DFT results

Compound & Space group & Functional & Remark & m$_{h}$* (harmonic average over directions) [m_0] \\
\hline
LiS & Fmmm & DFT-r2SCAN & - & 0.803 \\
ordered Rb$_{0.5}$Li$_{0.5}$Br & Immm & DFT-PBEsol & doubtful & 1.095 \\
As2OSeS & C2/m, monoclinic & DFT (LDA) & - & 0.611 \\
LiZrRhSn & F$\bar{4}$3m & optB88-vdW & - & 0.964 \\
Zn2Sn2P2BiSb & P1 & DFT-r2SCAN & doubtful: the gap is so narrow that the bands may be inverted & 0.120 \\
MgZn2CoF8 & P-1 & DFT-PBEsol & doubtful & 7.846 \\
CaTiIrGa & F$\bar{4}$3m & vdW-DF & doubtful & 1.018 \\
ScAl3Se4Te2 & C2 & DFT-r2SCAN & doubtful & 0.393 \\